Computed values

| formula | space group | case | functional | remark | result |
|---|---|---|---|---|---|
| Re1 Se4 W1 | P-6m2, no. 187 | - | rev-vdW-DF2 | - | DOS near EF (about ±0.2 eV) 0.581 states/eV per atom; spin polarization near the Fermi level 12.66 %; maximum site-projected spin moment 0.362 μB |
| Nb4TiN5 | I4/mmm | +1% biaxial strain in the (100) plane | r2SCAN+D3(BJ) | doubtful | DOS near EF (about ±0.2 eV) 0.424 states/eV per atom |
| As3 Ga4 N1 | P-43m, no. 215 | - | SCAN | doubtful | DOS near EF (about ±0.2 eV) 0.059 states/eV per atom |
| cubic Laves phase SrRh2 | - | - | DFT (PBEsol) | - | DOS near EF (about ±0.2 eV) 1.179 states/eV per atom |